Q: What does DFT-r2SCAN give for the neutral Sc vacancy (site 2 of 3) in scandium gallium nitride Sc5GaN6 [Pmmm, no. 47] (48 atoms per supercell) (remark: doubtful: the moment doesn't fit the electron count, so bands are partly filled on this k-mesh)?
A: The net spin magnetization integrated over the cell is 1.218 μ_B and the highest spin moment of any atom is 0.225 μ_B.